Calculated properties

Formula; Space group; Case; Theory; Result
AuSbSn2; P-3m1, no. 164; -; DFT (PBE); electronic density of states near the Fermi level (within about 0.2 eV) 0.476 states/eV per atom
Ni2GaBi; Pmc21, no. 26; uniaxial strain ε = -1.2% along [001]; DFT (LDA); "electronic density of states near the Fermi level (within about 0.2 eV) 0.345 states/eV per atom; E_strain 0.530 meV per atom; uniaxial normal stress (compression negative) -0.863 GPa"
ZrVC2; C2/m, no. 12; -; DFT (PBE); electronic density of states near the Fermi level (within about 0.2 eV) 0.455 states/eV per atom
nickeline (NiAs); P63/mmc; at 5 GPa; DFT (LDA); electronic density of states near the Fermi level (within about 0.2 eV) 0.511 states/eV per atom
Ti2SiPb; P-6m2, no. 187; (0001) plane strained biaxially by -0.5%; DFT (PBEsol); "electronic density of states near the Fermi level (within about 0.2 eV) 0.671 states/eV per atom; E_strain 0.489 meV per atom; avg. in-plane stress (+ = tension) -0.556 GPa"
RuCoSi2; P21, no. 4; +3.6% shear deformation between [010] and [100]; DFT (PBE); "electronic density of states near the Fermi level (within about 0.2 eV) 0.584 states/eV per atom; DOS spin polarization near EF -11.32 %; max. atomic spin moment ms 0.552 μB"
AgIn2Sn2; I4/mmm, no. 139; uniaxial strain ε = +2% along [110]; r²SCAN+rVV10; electronic density of states near the Fermi level (within about 0.2 eV) 0.405 states/eV per atom
Hg2MgHfSe4; P-3m1, no. 164; -; DFT (PBE); electronic density of states near the Fermi level (within about 0.2 eV) 0.474 states/eV per atom
In2TeS; R-3m; at 0.5 GPa; PBEsol+D3(BJ); "electronic density of states near the Fermi level (within about 0.2 eV) 0.465 states/eV per atom; mean carrier speed at the Fermi energy 7.585 10⁵ m/s"
CoNiGeSi; Pmc21, no. 26; uniaxial strain ε = -0.75% along [010]; DFT (PBEsol); "electronic density of states near the Fermi level (within about 0.2 eV) 0.328 states/eV per atom; E_strain 0.354 meV per atom; uniaxial normal stress (compression negative) -1.160 GPa"
Ga3AlN2As2; P3m1, no. 156; under an applied pressure of 10 GPa; WC; electronic density of states near the Fermi level (within about 0.2 eV) 0.138 states/eV per atom
SnP3 (tin triphosphide); R-3m, no. 166; -; DFT (r2SCAN); electronic density of states near the Fermi level (within about 0.2 eV) 0.214 states/eV per atom